Calculated properties

| Formula | Space group | Theory | Remark | ΔEf [eV per atom] |
|---|---|---|---|---|
| ScIn₂N₃ | No. 156 | LDA | - | -0.80 |
| AuGaSe₂ | No. 156 | GGA-PBEsol | - | -0.18 |
| Cs₂CuGaI₆ | No. 225 | WC | doubtful: it includes the strain energy of another functional's geometry | -1.07 |
| TiCo₆Pb₃Si₃ | No. 156 | r²SCAN | doubtful: it includes the strain energy of another functional's geometry | 0.19 |